HSE06+rVV10 on r2SCAN+rVV10 geometries predicts that Sb adatom on a free-standing 1H-MoTe₂ monolayer containing a single top-layer Te vacancy (remark: the same calculation in r2SCAN+rVV10 missed its lab check) has a binding energy (at its deepest site, against the free atom, positive if bound) of 4.58 eV, an energy relative to the free atom (at the transition state for passing through) of 0.98 eV, an energy relative to an adatom on the pristine sheet (at its deepest site) of -4.09 eV and an energy relative to an adatom on the pristine sheet (at the transition state for passing through) of 1.47 eV.
rev-vdW-DF2 on r2SCAN+rVV10 geometries predicts that Pt/h-BN (one Pt atom, pristine unsupported monolayer) (remark: the same calculation in r2SCAN+rVV10 missed its lab check) has a binding energy (at its deepest site, against the free atom, positive if bound) of 1.78 eV and an energy relative to the free atom (at the transition state for passing through) of 3.72 eV.
rev-vdW-DF2 on r2SCAN+rVV10 geometries gives one Ir atom on free-standing monolayer 1T-HfS2 with two S vacancies, one in each face and as close as they can be (remark: the same calculation in r2SCAN+rVV10 missed its lab check) a binding energy (at its deepest site, against the free atom, positive if bound) of 8.43 eV, an energy relative to the free atom (at the transition state for passing through) of -6.30 eV, an energy relative to an adatom on the pristine sheet (at its deepest site) of -3.20 eV and an energy relative to an adatom on the pristine sheet (at the transition state for passing through) of -1.07 eV.
RPBE on rescaled r2SCAN geometries predicts that interstitial O paired with Rh substituting for Cu in Cu [Fm-3m] (supercell of 108 sites, pair distance 3.06 Å, 3 shared host neighbours, O with 6 neighbouring Cu) (remark: not checked against measurements) has a binding energy (positive if they attract) of -0.065 eV.
HSE06+rVV10 on r2SCAN+rVV10 geometries predicts that Al adatom on a free-standing 1H-WSe₂ monolayer containing a single top-layer Se vacancy (remark: the same calculation in r2SCAN+rVV10 missed its lab check) has a binding energy (at its deepest site, against the free atom, positive if bound) of 3.05 eV, an energy relative to the free atom (at the transition state for passing through) of 0.37 eV, an energy relative to an adatom on the pristine sheet (at its deepest site) of -2.02 eV and an energy relative to an adatom on the pristine sheet (at the transition state for passing through) of 1.41 eV.
rev-vdW-DF2 on r2SCAN+rVV10 geometries predicts that one Ru atom on free-standing pristine monolayer 1H-WSe2, at 2% biaxial tension (remark: the same calculation in r2SCAN+rVV10 missed its lab check) has a binding energy (at its deepest site, against the free atom, positive if bound) of 3.03 eV and an energy relative to the free atom (at the transition state for passing through) of -2.10 eV.
rev-vdW-DF2 on r2SCAN+rVV10 geometries predicts that one sodium atom on an unsupported 1T-TiS₂ monolayer with two sulfur vacancies, one on each side, at the closest possible distance (remark: the same calculation in r2SCAN+rVV10 missed its lab check; includes a lasting relaxation of the sheet; the empty opening is metastable) has a binding energy (at its deepest site, against the free atom, positive if bound) of 2.73 eV, an energy relative to the free atom (at the transition state for passing through) of -0.78 eV, an energy relative to an adatom on the pristine sheet (at its deepest site) of 0.10 eV and an energy relative to an adatom on the pristine sheet (at the transition state for passing through) of 2.04 eV.
RPBE on r2SCAN+rVV10 geometries gives one W atom on unsupported perfect graphene (remark: the same calculation in r2SCAN+rVV10 missed its lab check) a binding energy (at its deepest site, against the free atom, positive if bound) of 0.05 eV and an energy relative to the free atom (at the transition state for passing through) of 5.16 eV.
RPBE on r2SCAN+rVV10 geometries predicts that Ga adatom on suspended graphene with a 5-7 tilt grain boundary (misorientation angle 21.8°) (remark: the same calculation in r2SCAN+rVV10 missed its lab check) has a binding energy (at its deepest site, against the free atom, positive if bound) of 1.13 eV, an energy relative to the free atom (at the transition state for passing through) of 5.93 eV, an energy relative to an adatom on the pristine sheet (at its deepest site) of -0.65 eV and an energy relative to an adatom on the pristine sheet (at the transition state for passing through) of 6.41 eV.
PBEsol on rescaled r2SCAN geometries predicts that interstitial N paired with Al substituting for Ir in Ir [Fm-3m] (108-site cell, 1.79 Å separation, no common host neighbours, N with 3 Ir neighbours) (remark: not checked against measurements; the interaction reaches far, so further shells and periodic images may matter) has a binding energy (positive if they attract) of 0.503 eV.
r2SCAN+rVV10 predicts that single V adatom on a free-standing h-BN monolayer containing a single B vacancy (remark: this method missed its lab check) has a binding energy (at its deepest site, against the free atom, positive if bound) of 10.45 eV, an energy relative to the free atom (at the transition state for passing through) of -9.23 eV, an energy relative to bulk V (at its deepest site) of -5.54 eV, an energy relative to bulk V (at the transition state for passing through) of -4.32 eV, an energy relative to an adatom on the pristine sheet (at its deepest site) of -9.79 eV and an energy relative to an adatom on the pristine sheet (at the transition state for passing through) of -8.56 eV.
r2SCAN+rVV10 predicts that one Mg atom on free-standing monolayer h-BN with a 21.8° tilt boundary of pentagons and heptagons, with B-B bonds (remark: this method missed its lab check) has a binding energy (at its deepest site, against the free atom, positive if bound) of 0.24 eV, an energy relative to the free atom (at the transition state for passing through) of 4.35 eV, an energy relative to bulk Mg (at its deepest site) of 1.57 eV, an energy relative to bulk Mg (at the transition state for passing through) of 6.16 eV, an energy relative to an adatom on the pristine sheet (at its deepest site) of -0.10 eV and an energy relative to an adatom on the pristine sheet (at the transition state for passing through) of 4.49 eV.
RPBE on r2SCAN+rVV10 geometries predicts that one Na atom on a free-standing pristine PtSe₂ monolayer with the octahedral 1T structure (remark: the same calculation in r2SCAN+rVV10 missed its lab check) has a binding energy (at its deepest site, against the free atom, positive if bound) of 1.22 eV and an energy relative to the free atom (at the transition state for passing through) of 2.53 eV.
HSE06+rVV10 on r2SCAN+rVV10 geometries gives one Co atom on suspended single-layer 1H-MoTe₂ with two vertically aligned Te vacancies, one per face (remark: the same calculation in r2SCAN+rVV10 missed its lab check) a binding energy (at its deepest site, against the free atom, positive if bound) of 3.20 eV, an energy relative to the free atom (at the transition state for passing through) of -2.31 eV, an energy relative to an adatom on the pristine sheet (at its deepest site) of -1.96 eV and an energy relative to an adatom on the pristine sheet (at the transition state for passing through) of -1.07 eV.
PBEsol on rescaled r2SCAN geometries predicts that the complex of substitutional Al_Mo with off-centre F_Mo in Mo [Im-3m] (supercell of 108 sites, pair distance 1.91 Å, ideal sites 3.15 Å apart, 4 shared host neighbours, F with 4 neighbouring Mo) (remark: the same calculation in r2SCAN missed its lab check on indium's pairs in Cu and Ag; may include binding to the vacancy beside F) has a binding energy (positive if they attract) of 0.057 eV.
rev-vdW-DF2 on r2SCAN+rVV10 geometries gives Ir/1H-WSe₂ free-standing monolayer with two adjacent top-face Se monovacancies (one Ir atom) (remark: the same calculation in r2SCAN+rVV10 missed its lab check) a binding energy (at its deepest site, against the free atom, positive if bound) of 6.36 eV, an energy relative to the free atom (at the transition state for passing through) of -2.88 eV, an energy relative to an adatom on the pristine sheet (at its deepest site) of -3.53 eV and an energy relative to an adatom on the pristine sheet (at the transition state for passing through) of -0.05 eV.
PBEsol on rescaled r2SCAN geometries predicts that interstitial O paired with W substituting for Al in Al [Fm-3m] (supercell, N_sites = 108) (remark: not checked against measurements; takes r2SCAN's k-mesh correction, which is too large for this functional; may not be converged with the k-mesh) has a binding energy (of the most stable configuration found, positive if they attract) of 0.083 eV.
rev-vdW-DF2 on r2SCAN+rVV10 geometries gives Zn/1H-WS₂ free-standing monolayer with two adjacent top-face S monovacancies (one Zn atom) (remark: the same calculation in r2SCAN+rVV10 missed its lab check) a binding energy (at its deepest site, against the free atom, positive if bound) of 0.15 eV, an energy relative to the free atom (at the transition state for passing through) of 3.69 eV, an energy relative to an adatom on the pristine sheet (at its deepest site) of 0.00 eV and an energy relative to an adatom on the pristine sheet (at the transition state for passing through) of 3.83 eV.
HSE06+rVV10 on r2SCAN+rVV10 geometries gives Pb adatom on a free-standing 1H-MoS₂ monolayer containing a single top-layer S vacancy (remark: the same calculation in r2SCAN+rVV10 missed its lab check) a binding energy (at its deepest site, against the free atom, positive if bound) of 3.78 eV, an energy relative to the free atom (at the transition state for passing through) of 3.93 eV, an energy relative to an adatom on the pristine sheet (at its deepest site) of -2.68 eV and an energy relative to an adatom on the pristine sheet (at the transition state for passing through) of 5.03 eV.
HSE06+rVV10 on r2SCAN+rVV10 geometries predicts that one Re atom on free-standing graphene with a divacancy whose 4 rim atoms are replaced by O (remark: the same calculation in r2SCAN+rVV10 missed its lab check; a second code binds it more weakly; a lower state that displaces an atom of the sheet isn't counted) has a binding energy (at its deepest site, against the free atom, positive if bound) of 2.21 eV.
r2SCAN+rVV10 gives single Ta atom on suspended monolayer h-BN with a B monovacancy, 6% biaxial tension applied (remark: this method missed its lab check) a binding energy (at its deepest site, against the free atom, positive if bound) of 12.65 eV, an energy relative to the free atom (at the transition state for passing through) of -12.62 eV, an energy relative to bulk Ta (at its deepest site) of -4.35 eV and an energy relative to bulk Ta (at the transition state for passing through) of -4.32 eV.
RPBE on r2SCAN+rVV10 geometries predicts that one K atom on free-standing monolayer 1H-MoS2 with Nb in place of one Mo (remark: the same calculation in r2SCAN+rVV10 missed its lab check) has a binding energy (at its deepest site, against the free atom, positive if bound) of 3.14 eV, an energy relative to the free atom (at the transition state for passing through) of 9.03 eV, an energy relative to an adatom on the pristine sheet (at its deepest site) of -1.92 eV and an energy relative to an adatom on the pristine sheet (at the transition state for passing through) of 10.25 eV.
HSE06+rVV10 on r2SCAN+rVV10 geometries predicts that a single Cu adatom on free-standing graphene with a divacancy whose reconstruction gives three five-membered and three seven-membered rings (remark: the same calculation in r2SCAN+rVV10 missed its lab check) has a binding energy (at its deepest site, against the free atom, positive if bound) of 1.60 eV, an energy relative to the free atom (at the transition state for passing through) of 2.54 eV, an energy relative to an adatom on the pristine sheet (at its deepest site) of -1.35 eV and an energy relative to an adatom on the pristine sheet (at the transition state for passing through) of 2.80 eV.
r2SCAN+rVV10 predicts that one Cr atom on free-standing monolayer 1H-MoS2 with two neighbouring S vacancies in the upper face (remark: this method missed its lab check) has a binding energy (at its deepest site, against the free atom, positive if bound) of 2.94 eV, an energy relative to the free atom (at the transition state for passing through) of 0.18 eV, an energy relative to bulk Cr (at its deepest site) of 0.80 eV, an energy relative to bulk Cr (at the transition state for passing through) of 3.93 eV, an energy relative to an adatom on the pristine sheet (at its deepest site) of -1.57 eV and an energy relative to an adatom on the pristine sheet (at the transition state for passing through) of 1.55 eV.
HSE06+rVV10 on r2SCAN+rVV10 geometries predicts that one Ir atom on free-standing graphene with a single C vacancy, at 2% biaxial tension (remark: the same calculation in r2SCAN+rVV10 missed its lab check) has a binding energy (at its deepest site, against the free atom, positive if bound) of 9.98 eV and an energy relative to an adatom on the pristine sheet (at its deepest site) of -8.63 eV.
rev-vdW-DF2 on r2SCAN+rVV10 geometries predicts that K/1H-WS₂ free-standing monolayer with two adjacent top-face S monovacancies (one K atom) (remark: the same calculation in r2SCAN+rVV10 missed its lab check) has a binding energy (at its deepest site, against the free atom, positive if bound) of 2.55 eV, an energy relative to the free atom (at the transition state for passing through) of 7.27 eV, an energy relative to an adatom on the pristine sheet (at its deepest site) of -1.37 eV and an energy relative to an adatom on the pristine sheet (at the transition state for passing through) of 8.45 eV.
r2SCAN+rVV10 predicts that one W atom on free-standing monolayer 1H-MoSe2 with a vacancy of one Mo and three of its Se neighbours (cut from the upper face) (remark: this method missed its lab check) has a binding energy (at its deepest site, against the free atom, positive if bound) of 8.28 eV, an energy relative to the free atom (at the transition state for passing through) of -6.07 eV, an energy relative to bulk W (at its deepest site) of 0.08 eV, an energy relative to bulk W (at the transition state for passing through) of 2.29 eV, an energy relative to an adatom on the pristine sheet (at its deepest site) of -6.70 eV and an energy relative to an adatom on the pristine sheet (at the transition state for passing through) of -4.48 eV.
r2SCAN+rVV10 predicts that one Ti atom on free-standing graphene with a single C vacancy, at 4% biaxial tension (remark: this method missed its lab check) has a binding energy (at its deepest site, against the free atom, positive if bound) of 8.58 eV, an energy relative to bulk Ti (at its deepest site) of -3.71 eV and an energy relative to an adatom on the pristine sheet (at its deepest site) of -6.63 eV.
r2SCAN+rVV10 gives single Ti adatom on a free-standing pristine 1H-MoS₂ monolayer (remark: this method missed its lab check; a lower state that displaces an atom of the sheet isn't counted) a binding energy (at its deepest site, against the free atom, positive if bound) of 2.44 eV and an energy relative to bulk Ti (at its deepest site) of 2.43 eV.
r2SCAN+rVV10 gives one Se atom on freestanding N-doped porous graphene (one C₆ ring removed, N substituting for the 6 rim atoms) (remark: barely checked against measurements) a binding energy (at its deepest site, against the free atom, positive if bound) of 1.75 eV.
HSE06+rVV10 on r2SCAN+rVV10 geometries predicts that a single Ni adatom on free-standing graphene with a divacancy whose reconstruction gives three five-membered and three seven-membered rings (remark: the same calculation in r2SCAN+rVV10 missed its lab check) has a binding energy (at its deepest site, against the free atom, positive if bound) of 1.98 eV, an energy relative to the free atom (at the transition state for passing through) of 0.90 eV, an energy relative to an adatom on the pristine sheet (at its deepest site) of -1.42 eV and an energy relative to an adatom on the pristine sheet (at the transition state for passing through) of 1.47 eV.
RPBE on r2SCAN+rVV10 geometries predicts that one Sn adatom on a free-standing one-layer h-BN sheet with a single B vacancy whose 3 rim atoms are O in place of the host atoms (remark: the same calculation in r2SCAN+rVV10 missed its lab check) has a binding energy (at its deepest site, against the free atom, positive if bound) of 0.03 eV, an energy relative to the free atom (at the transition state for passing through) of 4.51 eV, an energy relative to an adatom on the pristine sheet (at its deepest site) of 0.02 eV and an energy relative to an adatom on the pristine sheet (at the transition state for passing through) of 4.55 eV.